Calculations on the neutral point defect W<sub>Mo</sub> in ordered Mo<sub>0.5</sub>W<sub>0.5</sub>S<sub>2</sub> [P-6m2] (biaxially strained by +1.6% in the (0001) plane, supercell of 24 atoms, pure-element chemical potentials) with rev-vdW-DF2 yield a ΔE<sub>f</sub> of 0.19 eV.

Calculations on the neutral point defect Sb<sub>As</sub> in Ga<sub>3</sub>AsSb<sub>2</sub> [P3m1] (24-atom cell, chemical potentials of the pure elements) with PBE yield a ΔE<sub>f</sub> of 0.25 eV.

Calculations on the neutral point defect V<sub>O</sub> in a sheet of SnO (tin monoxide) (O-rich limit, 36-atom supercell) with PBEsol yield a ΔE<sub>f</sub> of 4.09 eV.

Calculations on the neutral point defect V<sub>Zn</sub> (site 3 of 3) in Zn<sub>3</sub>In<sub>2</sub>S<sub>6</sub> (zinc indium sulfide) [P3m1] (33-atom cell, chemical potentials of the pure elements) with r2SCAN+D3(BJ) yield a ΔE<sub>f</sub> of 2.65 eV.

Calculations on a neutral N vacancy (site 2 of 2) in Hf4CN3 [R-3m] (32-atom cell, from the pure elements) with PBEsol yield a ΔE<sub>f</sub> of 3.65 eV.

Calculations on the neutral point defect V<sub>S</sub> in ordered ZnS<sub>0.5</sub>Se<sub>0.5</sub> [P-4m2] (biaxially strained by -1% in the (001) plane, supercell of 32 atoms, pure-element chemical potentials) with PBEsol (remark: doubtful: it includes the strain energy of another functional's geometry) yield a ΔE<sub>f</sub> of 3.86 eV.

With MACE-MPA-0 (machine-learned potential), we obtain for the neutral point defect Se<sub>Te</sub> (3-fold site) in a sheet of ordered Sc<sub>2</sub>Se<sub>1.5</sub>Te<sub>1.5</sub> (20-atom cell, chemical potentials of the pure elements) a ΔE<sub>f</sub> of -0.70 eV.

With PBEsol, we obtain for the neutral point defect V<sub>W</sub> (site 2 of 2) in ordered W<sub>0.75</sub>Mo<sub>0.25</sub> [P2/m] (Mo-rich limit, 32-atom supercell) a ΔE<sub>f</sub> of 3.31 eV.

Calculations on the neutral point defect Ta<sub>Mo</sub> in TaMoS<sub>2</sub>Se<sub>2</sub> [R3m] (24-atom cell, chemical potentials of the pure elements) with SevenNet-l3i5 (machine-learned potential) (remark: doubtful: it includes the strain energy of another functional's geometry) yield a ΔE<sub>f</sub> of -0.46 eV.

Calculations on the neutral point defect V<sub>Sc</sub> (site 2 of 2) in ordered Sc<sub>0.6</sub>Al<sub>0.4</sub>N [R-3m] (40-atom cell, chemical potentials of the pure elements) with PBE yield a ΔE<sub>f</sub> of 8.95 eV.

Calculations on the neutral point defect V<sub>Co</sub> in CoNiSi<sub>4</sub> (cobalt nickel silicide) [R-3m] (24-atom cell, chemical potentials of the pure elements) with PET-OMat-S (machine-learned potential) yield a ΔE<sub>f</sub> of 2.97 eV.

With PBE, we obtain for a neutral Ag-on-Si antisite in SrAg2Si2 [I4/mmm] (25-atom cell, from the pure elements) (remark: doubtful: it includes the strain energy of another functional's geometry) a ΔE<sub>f</sub> of 0.87 eV.

Calculations on the neutral point defect Se<sub>Sb</sub> (6-fold site) in a sheet of Sb<sub>2</sub>Se<sub>3</sub> (antimony selenide) (Sb-rich limit, 30-atom supercell) with PBEsol (remark: doubtful) yield a ΔE<sub>f</sub> of 1.81 eV.

With PBE+D3(BJ), we obtain for the neutral point defect Li<sub>i</sub> in CdS (cadmium sulfide) [I-4m2] (S-rich chemical potentials, 32 atoms per supercell, biaxial ε<sub>∥</sub> = -0.5% in (001)) (remark: doubtful: it includes the strain energy of another functional's geometry) a ΔE<sub>f</sub> of -0.62 eV.

Calculations on a neutral S-on-Si antisite in tetragonal SiS2 [I-42d] (24-atom cell, Si-rich) with PET-OMat-S (machine-learned potential) yield a ΔE<sub>f</sub> of 5.24 eV.

Calculations on the neutral point defect Si<sub>Ge</sub> (site 7 of 10) in ordered Ge<sub>0.625</sub>Si<sub>0.375</sub> [P1] (Si-rich limit, 32-atom supercell) with PBE yield a ΔE<sub>f</sub> of 0.03 eV.

With PET-MAD-S 1.6 (machine-learned potential), we obtain for the neutral point defect V<sub>Te</sub> in Pt<sub>2</sub>SSe<sub>2</sub>Te [Cm] (36-atom cell, chemical potentials of the pure elements) (remark: doubtful: it relaxed to a cell whose proportions differ from the given one's by over 8%) a ΔE<sub>f</sub> of 2.03 eV.

Calculations on the neutral point defect Ni<sub>i</sub> in G-phase Ti<sub>6</sub>Ni<sub>16</sub>Ge<sub>7</sub> (29-atom cell, chemical potentials of the pure elements) with PBE (remark: doubtful: it includes the strain energy of another functional's geometry) yield a ΔE<sub>f</sub> of 0.07 eV.

With PW91, we obtain for the neutral point defect V<sub>Si</sub> (site 3 of 3) in Si<sub>5</sub>P<sub>6</sub>O<sub>25</sub> [R-3] (36-atom cell, chemical potentials of the pure elements) (remark: doubtful: it includes the strain energy of another functional's geometry) a ΔE<sub>f</sub> of 14.77 eV.

With PBE, we obtain for the neutral point defect V<sub>Mg</sub> in chalcopyrite magnesium silicon phosphide (32-atom cell, chemical potentials of the pure elements) a ΔE<sub>f</sub> of 3.72 eV.

Calculations on a neutral C-on-Ge antisite in Si4Ge3C [P-43m] (32-atom cell, from the pure elements) with PET-OMAD-S (machine-learned potential) yield a ΔE<sub>f</sub> of 0.83 eV.

Calculations on the neutral point defect Te<sub>Se</sub> (site 2 of 3) in Hf<sub>4</sub>S<sub>2</sub>Se<sub>3</sub>Te<sub>3</sub> [P3m1] (36-atom cell, chemical potentials of the pure elements) with MACE-MPA-0 (machine-learned potential) (remark: doubtful: it includes the strain energy of another functional's geometry) yield a ΔE<sub>f</sub> of 0.98 eV.

Calculations on a neutral In interstitial in In3GaO6 [R3] (40-atom cell, from the pure elements) with SevenNet-l3i5 (machine-learned potential) yield a ΔE<sub>f</sub> of 4.74 eV.

Calculations on the neutral point defect V<sub>Se</sub> (site 7 of 7) in Hf<sub>3</sub>TaSe<sub>7</sub>Te [P3m1] (36-atom cell, chemical potentials of the pure elements) with rev-vdW-DF2 (remark: doubtful: it includes the strain energy of another functional's geometry) yield a ΔE<sub>f</sub> of 3.92 eV.

With LAK, we obtain for the neutral point defect V<sub>Ge</sub> in GeSi<sub>2</sub>N<sub>4</sub> [Cc] (28-atom cell, chemical potentials of the pure elements) (remark: doubtful: it includes the strain energy of another functional's geometry) a ΔE<sub>f</sub> of 7.97 eV.

Calculations on a neutral Se-on-Mo antisite (next to 6 Se) in Mo2SSe3 [P3m1] (24-atom cell, from the pure elements) with LDA (remark: doubtful: it includes the strain energy of another functional's geometry) yield a ΔE<sub>f</sub> of 5.08 eV.

Calculations on the neutral point defect Co<sub>Fe</sub> in intermetallic FeCoNi [P3m1] (27-atom cell, chemical potentials of the pure elements) with r²SCAN (remark: doubtful: it includes the strain energy of another functional's geometry) yield a ΔE<sub>f</sub> of -0.08 eV.

Calculations on a neutral Ti-on-Ir antisite in A15 Ti3Ir [Pm-3n] (32-atom cell, Ti-rich) with PET-MAD-S 1.6 (machine-learned potential) yield a ΔE<sub>f</sub> of 0.57 eV.

Calculations on a neutral Al vacancy (next to 4 As) in Al4PAs3 [Pmm2] (under -2.4% of biaxial strain in the (001) plane, 32-atom cell, from the pure elements) with LDA (remark: doubtful: it includes the strain energy of another functional's geometry) yield a ΔE<sub>f</sub> of 4.01 eV.

With r²SCAN, we obtain for the neutral point defect Se<sub>Te</sub> in Cd<sub>3</sub>SeTe<sub>2</sub> [C2] (24-atom cell, chemical potentials of the pure elements) (remark: doubtful: it includes the strain energy of another functional's geometry) a ΔE<sub>f</sub> of -0.48 eV.

With PBE, we obtain for the neutral point defect Si<sub>C</sub> (site 1 of 2) in ordered Ge<sub>0.5</sub>Si<sub>4.5</sub>C [Pm] (24-atom cell, chemical potentials of the pure elements) (remark: doubtful: it includes the strain energy of another functional's geometry) a ΔE<sub>f</sub> of 0.49 eV.

With LDA, we obtain for the neutral point defect S<sub>Se</sub> in PbCdSSe [R3m] (28-atom cell, chemical potentials of the pure elements) a ΔE<sub>f</sub> of -0.27 eV.